Simulation summary

gaseous W(C6H6), name: (benzene)tungsten by CCSD(T)//ωB97X-D3(BJ) (remark: not checked against measurements; a ground state's spin is unsure) => vertical ionization energy 6.02 eV, adiabatic ionization energy 6.04 eV, vertical electron affinity 0.99 eV, adiabatic electron affinity 1.04 eV, anion vertical detachment energy 1.01 eV
gaseous WOCl4, name: tetrachlorooxotungsten by B2GP-PLYP-D3(BJ)//ωB97X-D3(BJ) (remark: not checked against measurements) => vertical ionization energy 10.86 eV, adiabatic ionization energy 10.31 eV, vertical electron affinity 3.27 eV, adiabatic electron affinity 3.51 eV, anion vertical detachment energy 3.68 eV
gaseous InH2(AsH3), name: (arsine)dihydridoindium by r2SCAN-D4//ωB97X-D3(BJ) (remark: not checked against measurements) => vertical ionization energy 6.83 eV, adiabatic ionization energy 5.99 eV, vertical electron affinity 0.71 eV, adiabatic electron affinity 1.28 eV, anion vertical detachment energy 1.73 eV
gaseous AlFI, name: fluoroiodoaluminium by B2GP-PLYP-D3(BJ)//ωB97X-D3(BJ) (remark: not checked against measurements) => vertical ionization energy 8.54 eV, vertical electron affinity 1.77 eV, adiabatic electron affinity 2.32 eV, anion vertical detachment energy 2.73 eV
gaseous NbF3Cl2, name: dichlorotrifluoroniobium by PBE0-D3(BJ)//ωB97X-D3(BJ) (remark: not checked against measurements) => vertical ionization energy 12.28 eV, adiabatic ionization energy 10.75 eV, vertical electron affinity 1.88 eV, adiabatic electron affinity 2.71 eV, anion vertical detachment energy 3.24 eV
gaseous Se(NCO)2, name: bis(isocyanato)selenium by r2SCAN-D4//ωB97X-D3(BJ) (remark: not checked against measurements) => vertical ionization energy 8.98 eV, adiabatic ionization energy 8.59 eV, vertical electron affinity 0.42 eV, adiabatic electron affinity 2.38 eV, anion vertical detachment energy 3.56 eV
gaseous IF2, name: iodine difluoride by CCSD(T)//ωB97X-D3(BJ) (remark: not checked against measurements) => vertical ionization energy 11.04 eV, adiabatic ionization energy 9.74 eV, vertical electron affinity 3.46 eV, adiabatic electron affinity 4.04 eV, anion vertical detachment energy 4.17 eV
gaseous GeMe3(CH2Ph), name: (benzyl)trimethylgermane by B2GP-PLYP-D3(BJ)//ωB97X-D3(BJ) (remark: not checked against measurements) => vertical ionization energy 8.28 eV, adiabatic ionization energy 7.82 eV
gaseous RuF(CO)2, name: dicarbonylfluororuthenium by ωB97M-V//ωB97X-D3(BJ) (remark: not checked against measurements) => vertical ionization energy 9.77 eV, vertical electron affinity 2.19 eV, anion vertical detachment energy 2.61 eV
gaseous CHCl=CHCl, name: (Z)-1,2-dichloroethylene by PBE0-D3(BJ)//ωB97X-D3(BJ) => vertical ionization energy 9.58 eV
gaseous C2H2, name: acetylene by r2SCAN-D4//ωB97X-D3(BJ) (remark: this method's mean absolute error is over its lab check's limit) => vertical ionization energy 11.26 eV
gaseous GeF4, name: germanium tetrafluoride by CCSD(T)//ωB97X-D3(BJ) => vertical ionization energy 16.19 eV
gaseous GeCp(OH), name: (cyclopentadienyl)(hydroxo)germanium by r2SCAN-D4//ωB97X-D3(BJ) (remark: not checked against measurements) => vertical ionization energy 8.60 eV, adiabatic ionization energy (the cation is rearranged) 8.12 eV, adiabatic electron affinity (the anion is rearranged) 0.44 eV, anion vertical detachment energy (the anion is rearranged) 0.95 eV
gaseous InCl3(AsH3), name: (arsine)trichloroindium by B2GP-PLYP-D3(BJ)//ωB97X-D3(BJ) (remark: not checked against measurements) => vertical ionization energy 10.74 eV, vertical electron affinity 0.53 eV, adiabatic electron affinity (the anion is in loosely held pieces) 1.90 eV, anion vertical detachment energy (the anion is in loosely held pieces) 3.48 eV
gaseous POF2, name: difluorooxophosphorus by r2SCAN-D4//ωB97X-D3(BJ) (remark: not checked against measurements) => vertical ionization energy 11.43 eV, adiabatic ionization energy 10.15 eV, vertical electron affinity 2.13 eV, adiabatic electron affinity 3.00 eV, anion vertical detachment energy 3.60 eV
gaseous SiCpCl, name: chloro(cyclopentadienyl)silicon by PBE0-D3(BJ)//ωB97X-D3(BJ) (remark: not checked against measurements) => vertical ionization energy 8.82 eV, adiabatic ionization energy 7.92 eV, adiabatic electron affinity (the anion is rearranged) 0.56 eV, anion vertical detachment energy (the anion is rearranged) 1.38 eV